## CoC$_4$N$_6$(010) surface in Pnnm, #58, top layer N, then 2 C
r2SCAN results
surface energy σ: 0.17 J m-2

## Hf$_2$As$_2$O$_{12}$S(010) surface in Cc, #9, top layer half a plane of Hf, then O, 3 O, 2 O, 2 O, AsS, 3 O and O
r2SCAN results
surface energy σ: 1.13 J m-2

## ε-Ti$_2$N(100) surface, top layer Ti, then N
r2SCAN results
surface energy σ: 3.03 J m-2

## W3Mo in Fm-3m, (110) surface, ending in W3Mo over W3Mo
r2SCAN results
surface energy σ: 3.41 J m-2

## Ba2Y2O5 in C2/m, (010) surface, ending in Ba2Y2O5 over Ba2Y2O5
r2SCAN results
surface energy σ: 0.86 J m-2

## C15 Ni$_2$Sc(110) surface, top layer half a plane of Ni, then ScNi
r2SCAN results
surface energy σ: 2.10 J m-2

## B1 BiY(110) surface, top layer half a plane of BiY, then BiY
r2SCAN+rVV10 results
surface energy σ: 1.00 J m-2

## HgBa(110) surface in Pm$\bar{3}$m, #221, top layer HgBa, then HgBa
r2SCAN results
surface energy σ: 0.46 J m-2